DFT results

With PBEsol on r2SCAN geometries, we obtain for the recoil ejection of F from the surface of reconstructed clean monoclinic HfO2(001) after O → 2 F replacement at a density of 5.7 per nm² (outward normal impulse on an outermost fluorine atom bound to 1 surface hafnium atom, 1.06 nm² simulation cell at 0 K) (remark: not checked against measurements) a neutral F removal energy at frozen geometry of 7.58 eV.